## dissociation of adsorbed RuO4 into adsorbed RuO3 and O on H-precovered Ru(0001) (11.8 H atoms per nm²), 1.02 nm² of surface per periodic cell
r²SCAN+rVV10//rev-vdW-DF2 results
remark: the same calculation in rev-vdW-DF2 missed its lab check on clean surfaces' barriers; it may split as it lands
transition-state energy relative to the adsorbed reactant: 0.28 eV

## reaction MoCp(CO)2(NO)* → MoCp(CO)2* + NO* on Mo(321)
r²SCAN+rVV10//rev-vdW-DF2 results
remark: the same calculation in rev-vdW-DF2 missed its lab check; it probably has a faster way to split; only an estimate, as no saddle converged
transition-state energy relative to the adsorbed reactant: 0.64 eV
transition-state energy relative to the gas-phase reactant: -6.43 eV